Computed values

| Compound | System | Functional | Remark | Mean initial-state Zr 3d binding-energy shift (relative to the mean line 3 to 5.5 Å from the metal in the orthorhombic Hf0.5Zr0.5O2) [eV] | Lowest initial-state Zr 3d binding-energy shift (relative to the mean line 3 to 5.5 Å from the metal in the orthorhombic Hf0.5Zr0.5O2) [eV] | Highest initial-state Zr 3d binding-energy shift (relative to the mean line 3 to 5.5 Å from the metal in the orthorhombic Hf0.5Zr0.5O2) [eV] |
|---|---|---|---|---|---|---|
| W(001)/orthorhombic Hf0.5Zr0.5O2/W(001) stack with 6.0 extra O atoms per nm² | model's 28 Zr atoms bonded to seven O in the orthorhombic Hf0.5Zr0.5O2 in a stack | PBEsol on r2SCAN geometries | atoms' shifts narrowly missed their lab check; one small model of the interface; the stack has a lower, rebuilt form; the shift's zero is unsure by a few tenths of an eV | 0.07 | -0.24 | 0.33 |